Relaxed structures from a DFT study of one H2 molecule on free-standing pristine monolayer 1H-MoTe2

They can include metastable forms, forms that only their symmetry keeps from distorting, and reference structures, such as a clean host or a free molecule. Many lattices were held, and may come from another functional. Learned potentials proposed many of the starting structures, and made any amorphous part.

A sheet (21 Mo and 42 Te atoms), relaxed in r2SCAN+rVV10:
63
Lattice="15.9507 3.0697 0 -10.6338 12.2789 0 0 0 18" pbc="T T F"
Te 1.772 1.023 7.206
Te 5.317 1.023 7.206
Te -3.545 4.093 7.206
Te 0 4.093 7.206
Te 3.545 4.093 7.206
Te 7.089 4.093 7.206
Te 10.634 4.093 7.206
Te 14.178 4.093 7.206
Te -5.317 7.163 7.206
Te -1.772 7.162 7.206
Te 1.772 7.163 7.206
Te 5.317 7.163 7.206
Te 8.861 7.163 7.206
Te -7.089 10.232 7.206
Te -3.545 10.232 7.206
Te 0 10.233 7.206
Te 3.545 10.233 7.207
Te 7.089 10.233 7.206
Te -1.772 13.302 7.206
Te 1.772 13.302 7.206
Te 5.317 13.302 7.207
Mo 0 2.046 9
Mo 3.545 2.046 9
Mo 7.089 2.046 9
Mo 10.634 2.047 9
Mo -1.772 5.116 9
Mo 1.772 5.116 9
Mo 5.317 5.116 9
Mo 8.861 5.116 9
Mo 12.406 5.116 9
Mo -7.089 8.186 9
Mo -3.545 8.186 9
Mo 0 8.186 9
Mo 3.544 8.186 9
Mo 7.089 8.186 9
Mo 10.634 8.186 9
Mo -8.861 11.256 9
Mo -5.317 11.256 9
Mo -1.772 11.256 9
Mo 1.772 11.256 9
Mo 5.317 11.256 9
Mo 3.545 14.325 9
Te 1.772 1.023 10.794
Te 5.317 1.023 10.794
Te -3.545 4.093 10.794
Te 0 4.093 10.794
Te 3.545 4.093 10.794
Te 7.089 4.093 10.793
Te 10.634 4.093 10.794
Te 14.178 4.093 10.794
Te -5.317 7.163 10.794
Te -1.772 7.163 10.794
Te 1.772 7.163 10.794
Te 5.317 7.163 10.794
Te 8.861 7.162 10.794
Te -7.089 10.232 10.794
Te -3.545 10.232 10.794
Te 0 10.233 10.794
Te 3.545 10.232 10.794
Te 7.089 10.233 10.794
Te -1.772 13.302 10.794
Te 1.772 13.302 10.794
Te 5.317 13.302 10.794

A sheet (2 H, 21 Mo and 42 Te atoms), relaxed in r2SCAN+rVV10:
65
Lattice="15.9507 3.0697 0 -10.6338 12.2789 0 0 0 18" pbc="T T F"
Te 1.772 1.024 4.403
Te 5.317 1.024 4.404
Te -3.545 4.094 4.404
Te 0 4.093 4.404
Te 3.545 4.093 4.405
Te 7.089 4.093 4.405
Te 10.634 4.093 4.403
Te 14.179 4.093 4.402
Te -5.316 7.163 4.404
Te -1.772 7.162 4.404
Te 1.772 7.163 4.404
Te 5.317 7.163 4.405
Te 8.861 7.163 4.404
Te -7.089 10.232 4.403
Te -3.545 10.233 4.404
Te 0 10.232 4.403
Te 3.545 10.232 4.403
Te 7.09 10.232 4.404
Te -1.773 13.302 4.403
Te 1.772 13.302 4.402
Te 5.318 13.302 4.402
Mo 0 2.047 6.197
Mo 3.545 2.046 6.199
Mo 7.089 2.047 6.198
Mo 10.634 2.047 6.197
Mo -1.772 5.116 6.198
Mo 1.772 5.116 6.199
Mo 5.317 5.116 6.199
Mo 8.862 5.116 6.198
Mo 12.406 5.117 6.197
Mo -7.089 8.186 6.198
Mo -3.544 8.186 6.198
Mo 0 8.186 6.198
Mo 3.545 8.186 6.198
Mo 7.089 8.186 6.199
Mo 10.634 8.186 6.198
Mo -8.861 11.256 6.197
Mo -5.317 11.256 6.198
Mo -1.772 11.255 6.198
Mo 1.772 11.256 6.196
Mo 5.317 11.256 6.197
Mo 3.545 14.325 6.196
Te 1.772 1.023 7.992
Te 5.317 1.023 7.993
Te -3.545 4.093 7.992
Te 0 4.093 7.992
Te 3.544 4.093 7.993
Te 7.089 4.093 7.993
Te 10.635 4.093 7.992
Te 14.178 4.092 7.991
Te -5.317 7.163 7.993
Te -1.772 7.163 7.993
Te 1.772 7.163 7.993
Te 5.317 7.163 7.993
Te 8.862 7.163 7.993
Te -7.09 10.232 7.992
Te -3.545 10.233 7.993
Te 0.001 10.233 7.992
Te 3.544 10.233 7.991
Te 7.089 10.233 7.992
Te -1.772 13.302 7.992
Te 1.773 13.302 7.99
Te 5.317 13.302 7.991
H 3.838 14.187 13.575
H 3.156 14.48 13.598

A sheet (2 H, 21 Mo and 42 Te atoms), relaxed in r2SCAN+rVV10:
65
Lattice="15.9507 3.0697 0 -10.6338 12.2789 0 0 0 18" pbc="T T F"
Te 1.772 1.023 5.21
Te 5.316 1.022 5.209
Te -3.545 4.092 5.208
Te 0.001 4.093 5.209
Te 3.544 4.091 5.209
Te 7.088 4.092 5.208
Te 10.633 4.092 5.208
Te 14.178 4.092 5.209
Te -5.317 7.162 5.208
Te -1.772 7.162 5.208
Te 1.772 7.162 5.209
Te 5.317 7.161 5.207
Te 8.861 7.161 5.207
Te -7.09 10.231 5.209
Te -3.546 10.232 5.208
Te 0 10.232 5.208
Te 3.544 10.231 5.208
Te 7.088 10.232 5.208
Te -1.773 13.301 5.208
Te 1.771 13.302 5.209
Te 5.316 13.301 5.21
Mo -0.001 2.046 7.004
Mo 3.544 2.045 7.004
Mo 7.089 2.046 7.003
Mo 10.633 2.046 7.003
Mo -1.773 5.115 7.003
Mo 1.772 5.115 7.004
Mo 5.316 5.115 7.003
Mo 8.861 5.115 7.002
Mo 12.405 5.116 7.003
Mo -3.545 8.185 7.003
Mo -0.001 8.185 7.003
Mo 3.544 8.185 7.002
Mo 7.088 8.185 7.002
Mo 10.633 8.185 7.002
Mo -8.863 11.254 7.004
Mo -5.318 11.254 7.003
Mo -1.773 11.255 7.003
Mo 1.772 11.255 7.003
Mo 5.316 11.254 7.003
Mo 8.861 11.254 7.003
Mo 3.543 14.325 7.004
Te 1.771 1.022 8.798
Te -3.546 4.093 8.796
Te -0.001 4.093 8.798
Te 3.544 4.092 8.798
Te 7.088 4.092 8.797
Te 10.632 4.092 8.797
Te 14.177 4.094 8.797
Te -5.318 7.161 8.796
Te -1.773 7.162 8.797
Te 1.772 7.162 8.797
Te 5.317 7.162 8.797
Te 8.861 7.161 8.796
Te -7.09 10.23 8.798
Te -3.546 10.231 8.797
Te -0.001 10.232 8.797
Te 3.544 10.231 8.797
Te 7.089 10.231 8.797
Te -5.317 13.3 8.798
Te -1.773 13.301 8.797
Te 1.771 13.301 8.798
Te 5.315 13.3 8.798
H 0.174 0.098 12.057
H 0.075 0.059 12.793

A sheet (2 H, 21 Mo and 42 Te atoms), relaxed in r2SCAN+rVV10:
65
Lattice="15.9507 3.0697 0 -10.6338 12.2789 0 0 0 18" pbc="T T F"
Te 1.773 1.023 5.406
Te 5.319 1.023 5.406
Te -3.543 4.092 5.408
Te 0.002 4.092 5.407
Te 3.546 4.092 5.406
Te 7.091 4.092 5.407
Te 10.636 4.092 5.408
Te 14.18 4.092 5.407
Te -5.315 7.162 5.407
Te -1.771 7.162 5.408
Te 1.774 7.162 5.407
Te 5.319 7.162 5.407
Te 8.863 7.162 5.407
Te -7.088 10.231 5.407
Te -3.543 10.232 5.408
Te 0.002 10.232 5.408
Te 3.546 10.232 5.407
Te 7.091 10.232 5.407
Te -1.771 13.301 5.408
Te 1.773 13.302 5.408
Te 5.318 13.302 5.407
Mo 0.002 2.046 7.201
Mo 3.547 2.046 7.2
Mo 7.091 2.046 7.202
Mo 10.635 2.046 7.202
Mo -1.77 5.115 7.202
Mo 1.774 5.115 7.201
Mo 5.319 5.116 7.201
Mo 8.863 5.115 7.202
Mo 12.408 5.115 7.202
Mo -7.087 8.185 7.201
Mo -3.543 8.185 7.202
Mo 0.002 8.185 7.202
Mo 3.547 8.185 7.201
Mo 7.091 8.185 7.201
Mo 10.636 8.185 7.202
Mo -8.86 11.255 7.201
Mo -5.315 11.255 7.201
Mo -1.77 11.255 7.202
Mo 1.774 11.255 7.202
Mo 5.319 11.255 7.201
Mo 3.547 14.324 7.202
Te 1.775 1.022 8.994
Te 5.318 1.023 8.995
Te -3.543 4.092 8.996
Te 0.002 4.092 8.996
Te 3.547 4.092 8.995
Te 7.091 4.092 8.995
Te 10.636 4.092 8.997
Te 14.181 4.092 8.996
Te -5.315 7.162 8.996
Te -1.77 7.162 8.996
Te 1.775 7.162 8.995
Te 5.319 7.162 8.995
Te 8.863 7.162 8.996
Te -7.087 10.232 8.995
Te -3.543 10.231 8.996
Te 0.002 10.231 8.997
Te 3.547 10.232 8.996
Te 7.091 10.231 8.995
Te -1.771 13.302 8.996
Te 1.774 13.301 8.996
Te 5.319 13.301 8.996
H -10.219 12.343 12.541
H 15.625 3.156 12.594
